Simulation summary

## C (Fd-3m), N on C's site next to Sn on C's site, charge -1
DFT-r2SCAN results
remark: such values missed their lab check; one k-point can split like atoms by about 0.3 eV
initial-state chemical shift of the C 1s binding energy with respect to the defect-free host, averaged over 2 atoms located 1.8 Å from the center of the defect: -0.22 eV
C 1s XPS binding energy shift from the pristine host (initial-state approximation, one atom 2.1 Å away from the defect center): -3.31 eV
C 1s XPS binding energy shift from the pristine host (initial-state approximation, one atom 2.2 Å away from the defect center): -2.43 eV
initial-state ΔEB(C 1s) w.r.t. perfect crystal (avg. of 2 atoms at r = 2.5 Å from defect center, lower-valued of 2 site types at this r): -2.17 eV
mean C 1s BE shift vs. defect-free bulk in the initial-state approximation (2 atoms 2.5 Å from the defect centre, higher-valued of 2 groups at this distance): -0.90 eV
initial-state chemical shift of the C 1s binding energy with respect to the defect-free host, averaged over 2 atoms located 2.8 Å from the center of the defect: -1.09 eV

## 4H-SiC (P6_3mc, No. 186), complex of a nitrogen interstitial and substitutional sulfur on the carbon site, 4H polytype, +1 charge state, C site with 4 Si neighbors at 1.88–1.90 Å
DFT-r2SCAN results
remark: such values missed their lab check
C 1s XPS binding energy shift from the pristine host (initial-state approximation, one atom 3.5 Å away from the defect center): 0.18 eV
C 1s XPS binding energy shift from the pristine host (initial-state approximation, one atom 4.0 Å away from the defect center): 0.65 eV
initial-state C 1s BE shift vs. pristine bulk (one atom at 4.2 Å from the defect center, lower-valued of 2 distinct environments there): 0.17 eV
initial-state ΔEB(C 1s) w.r.t. perfect crystal (one atom at r = 4.2 Å from defect center, higher-valued of 2 site types at this r): 0.61 eV